Y2CuTe3Cl [#156]
functional: r2SCAN with spin-orbit coupling
valence-band-edge spin splitting calculated with r²SCAN: 0.000 meV
r2SCAN Rashba coefficient αR at the valence band maximum: 0.00 eV Å
spin splitting at the bottom of the conduction band with the r2SCAN meta-GGA: 0.000 meV
Rashba coupling strength αR at the bottom of the conduction band in r2SCAN: 0.13 eV Å
single-axis share of the spin texture at the conduction band minimum in r²SCAN: 99 %